- adsorption structure of SiH<sub>2</sub>Cl<sub>2</sub> on bare, non-hydroxylated m-ZrO<sub>2</sub>(001), coverage 0.93 per nm², reacted: split into SiH2 (on O and Zr) and 2 × Cl (on Zr), 2 Si-Cl bonds opened: ωB97M-V//r2SCAN+rVV10 (remark: not checked against measurements; the surface is metastable, as it has a lower form; other products may be lower) ΔE<sub>ads</sub>, reactive, from the gas phase (exothermic < 0) -4.00 eV
- amorphous GeO2, reaction Ge-O + HBr → Ge-Br + H-O of one molecule with one Ge-O bond, at one 1.75 Å bond picked for a low transition state, with the attacked Ge bonded to 4 O, and the leaving O to 2 Ge at an angle of 127° to the bond: r2SCAN on r2SCAN+rVV10 geometries (remark: the same calculation in r2SCAN+rVV10 missed its lab check on reaction energies; a learned potential made the glass) product-state energy with the free molecule plus empty glass as the zero of energy (negative = more stable) -0.60 eV
- ionization equilibrium [Fe(C<sub>10</sub>H<sub>12</sub>N<sub>2</sub>O<sub>8</sub>)(H<sub>2</sub>O)]⁻ ⇌ H⁺ + [Fe(C<sub>10</sub>H<sub>12</sub>N<sub>2</sub>O<sub>8</sub>)(OH)]²⁻ in water, ligand, in any protonation state: ethylenediaminetetraacetate: r2SCAN-D4/SMD//B3LYP-D4 with 12 explicit outer waters (remark: the same calculation in ωB97M-V/SMD missed its lab check; the method's mean absolute error on like measurements is 2.6 log units) acid ionization constant (pK_a) at 25 °C 9.1
- isolated N adatom on Zr(0001): PBEsol (remark: not checked against measurements; the adatom is metastable, as it's lower once it enters or rearranges the surface) energy of adsorption from the free atom (negative for stable adsorption) -8.527 eV
- non-crystalline sp² BN, reaction B-N + HCl → B-Cl + H-N of one molecule with one B-N bond, pre-reactive complex, one site selected for low E<sub>TS</sub>: d(B–N) = 1.44 Å, CN(attacked B) = 3 N, CN(leaving N) = 3 B, angles to the bond 106° and 112°: r2SCAN+rVV10 (remark: the glass is a bond-switching model) Bader charge on B at the site of attack 2.26 e, Bader effective charge of the departing N atom -2.22 e, Bader charge on the Cl atom of the molecule -0.45 e, Bader charge of the transferred hydrogen 0.38 e
- the transition state of the gas-phase protolysis Pt(MeCp)(CH3)2F + HF → Pt(MeCp)(CH3)F2 + CH4, singlet path: ωB97X-D3(BJ) modulus of the imaginary frequency ω‡ 638 1/cm, bond length d_Pt–H of the additional bond between the two reacting species 1.82 angstrom, MBO of the extra Pt–H bond between the two reactants 0.16, net charge of the first reactant fragment from Hirshfeld population analysis 0.26 e
- slab model of the tetragonal ZrO<sub>2</sub> (101) surface (P42/nmc, free-standing, 6 cation layers), indexed on a 3.6 × 3.6 × 5.2 Å cell, with 2 H2O taken up on each face, doped with 1 La for Zr and 1 interstitial H per 45 Å² cell, dopants in the second cation layer: PBEsol on r2SCAN+rVV10 geometries (remark: not checked against measurements) dissolution energy of hexagonal La<sub>2</sub>O<sub>3</sub> together with H<sub>2</sub>O (displaced host cations form monoclinic ZrO<sub>2</sub>) -0.522 eV per La
- Au/Pt(111) (single adatom, 1.5% biaxial tensile strain): transition-state theory on PBEsol (remark: not checked against measurements) adatom hop rate per path along the easy diffusion direction at 25 °C 1.6e+08 s⁻¹, adatom hop rate per path along the easy diffusion direction at 100 °C 1e+09 s⁻¹, adatom hop rate per path along the easy diffusion direction at 250 °C 8.4e+09 s⁻¹, adatom hop rate per path along the easy diffusion direction at 400 °C 2.7e+10 s⁻¹
- the reaction CH2CC* → CH2* + C2* on Si/Ti-terminated Ti5Si3(0001): RPBE//rev-vdW-DF2 (remark: the program warned about an electronic state) intrinsic activation energy of the surface step, from the adsorbed reactant 1.09 eV
- Ga-site Mg paired with Ga-site Hf at the (21-30) 180° domain boundary in GaN (wurtzite), IDB*-type boundary kinked every 2½ cells, advancing by displacement of its kinks, defect in the 0 charge state occupying (0.333, 0.667, 0) and (-0.667, -0.333, 0) of the non-polar parent structure's cell, 87 Å² of wall per defect: PBEsol on r2SCAN+rVV10 geometries (remark: not checked against measurements) trapping energy of the defect at the domain wall, positive if attractive 0.128 eV, magnitude of ΔE between the domains on either side of the wall 0.000 eV
- adsorbate-free Al(111) surface, ordered monolayer of the thiol C12H26S (R-SH → RS* + ½ H2, R = dodecyl), grafting density 3.63 molecules/nm², 1 per simulation cell: rev-vdW-DF2 (remark: this kind of calculation missed its lab check) adlayer thickness from the outermost atom of the uncoated surface to that of the adsorbates, disregarding hydrogen 12.3 angstrom
- polar Pca2₁ phase of HfO<sub>2</sub> with 6.25 cat.% Er and compensating vacancies on 1.56% of O sites, (001) film with ε<sub>xx</sub> = ε<sub>yy</sub> = +2% in the film plane, one Hf<sub>30</sub>Er<sub>2</sub>O<sub>63</sub> SQS supercell, all polar units switched together via the tetragonal phase: r2SCAN+rVV10 (remark: the tetragonal structure is no minimum here, so the path may pass by others; 4f levels left out) volume per cation site at the transition state 34.58 Å3, theoretical band gap (at the transition state) 4.32 eV
- alpha-quartz silica, carbon–carbon defect pair (C<sub>O</sub>–C<sub>O</sub>), lowest-energy configuration for each charge state: HSE06 (remark: depends on the cell's size; not checked against measurements) shift per unit pressure of the (0/-1) defect level measured from the valence band edge, E<sub>T</sub> − E<sub>V</sub> 41 meV/GPa, ∂(E<sub>CBM</sub> − ε(0/-1))/∂P 64 meV/GPa
- S adsorbed on clean Si(100)-p(2×2) with tilted dimers, 3.4 atoms/nm², 1.18 nm² surface cell: r2SCAN+rVV10 (remark: a rebuilt layer, which a real surface needn't reach) initial-state mean Bader charge of the surface silicon atoms that go on to bond 2 added S -0.01 e, mean net atomic charge (Bader) after modification, surface Si with 2 added S neighbours 1.03 e, avg. Si-Si back bond length, surface before modification, intact bonds, surface Si with 2 added S 2.359 angstrom, mean bond distance from surface Si carrying 2 added S to its back-bonded Si neighbors, intact bonds, after modification 2.339 angstrom
- reaction NiCp2(g) + CH3CH(CH3)OH(g) → Ni(s) + 2 CpH(g) + CH3C(CH3)O(g): CCSD(T) with measured sublimation enthalpies enthalpy of reaction at 298 K 0.50 eV
- Ge (germanium), sulfur–sulfur defect pair (S<sub>Ge</sub>–S<sub>Ge</sub>), at the measured lattice, charge +2, atom: S with 3 Ge at 2.38 to 2.39 Å, part of the defect: r2SCAN ground-state q<sub>Bader</sub>(S) -0.76 e
- cubic CaF<sub>2</sub> (calcium fluoride) (Fm-3m, no. 225), substitutional zirconium impurity at the calcium site (Zr<sub>Ca</sub>): DD-RSH-CAM (remark: a further charge may be stable) lowest thermodynamically stable charge state -2 e
- N(CH<sub>3</sub>)<sub>3</sub> adsorbed on Al/Cu-terminated η2-CuAl(001) (axes b < c < a): rev-vdW-DF2 ΔE<sub>ZPE</sub> upon adsorption 0.07 eV, Bader charge on the adsorbate (net) -0.12 e, ΔWF on adsorption, 1.23 nm² per adsorbate -0.91 eV, upper end of the adsorbate's harmonic vibrational spectrum 3025 1/cm
- O-site Cl dopant in a-InGaZnO<sub>4</sub>, on O site, pre-defect bond distances to Ga/Zn/In = 1.86/1.97/2.21 Å: DD-PBE0 (remark: a learned potential made the glass; not checked against measurements; one site in one model; includes a lasting rearrangement of the glass) energy of reaction of ½Cl<sub>2</sub> with the oxygen vacancy of charge 0 to give a filled site of charge +1 (Fermi level at the bottom of the conduction band, negative if energetically favourable) -1.60 eV, energy of reaction of ½Cl<sub>2</sub> with the oxygen vacancy of charge +2 to give a filled site of charge +1 (Fermi level at the bottom of the conduction band, negative if energetically favourable) -2.55 eV
- clean anatase TiO<sub>2</sub> (101) surface, reaction ZrCl4 → ZrCl3* + Cl* (dissociative adsorption), 1.16 nm² supercell: rev-vdW-DF2//r2SCAN+rVV10 (remark: not checked against measurements) energy change on reactant adsorption (adsorbed minus separated) -2.22 eV, E<sub>rxn</sub> of the product vs. separated reactants -1.59 eV, reaction energy referenced to the separated reactants, for the most favourable site found -1.75 eV
- dissociation of adsorbed HCOOH into adsorbed COOH and H on the Ir(211) surface precovered with 1.6 MeCp ligands per nm², surface cell area 1.82 nm²: harmonic transition-state theory on r2SCAN+rVV10//rev-vdW-DF2 (remark: the same calculation in rev-vdW-DF2 missed its lab check on clean surfaces' barriers) log₁₀ of the forward rate constant k<sub>f</sub> (s⁻¹) at 200 °C 12.0, log₁₀ of the forward rate constant k<sub>f</sub> (s⁻¹) at 300 °C 12.1, log₁₀ of the forward rate constant k<sub>f</sub> (s⁻¹) at 400 °C 12.2, log10 k<sub>b</sub> (s⁻¹ per site, unit coverages) at 300 °C 1.2
- amorphous Ga-Zn oxide (Ga:Zn = 2:1), Ga atom (with a share of the trapped electrons; neighbours O at 1.91, 1.91, 2.04 and 2.28 Å; nearest metal Ga at 2.46 Å; 4.2 Å from the defect) at interstitial H (charge -1; as a hydroxyl; nearest metals Zn at 2.4 Å, Ga at 2.4 Å, Ga at 2.4 Å, Zn at 2.5 Å and Ga at 2.6 Å): r2SCAN ΔSCF (remark: not checked against measurements; a learned potential made the glass; metals trap two of the electrons; includes a lasting rearrangement of the glass; without the cell's charged background, about 0.2 eV higher per unit of positive charge) Ga 2p XPS binding energy shift vs. the mean over Ga atoms in the defect-free film -0.55 eV
- the reaction HCOOH* → HCO* + OH* on Mo(110) precovered with 6.2 O per nm², 1.12 nm² cell: r2SCAN+rVV10//rev-vdW-DF2 (remark: the same calculation in rev-vdW-DF2 missed its lab check on clean surfaces' barriers; the layer rearranges into a higher form than its reference, and a lower one may exist) intrinsic activation energy of the surface step, from the adsorbed reactant 0.37 eV, E<sub>a</sub> of the reverse step, with the products adsorbed apart as the reference 1.85 eV, ΔΔE_TS (covered − clean, each vs. gas phase) 0.49 eV
- MgO (Fm-3m), B on Mg's site next to a vacancy of O, charge 0, Cs symmetry, local vibrational mode: the 2nd highest of 2, an asymmetric O-B-O stretch: r2SCAN (remark: its lab check passed, but had no case like this; may lie within the host's longitudinal optical band) harm. freq. 744 1/cm, harmonic local-mode frequency with boron-10 substituted for the defect's boron-11 atom 761 1/cm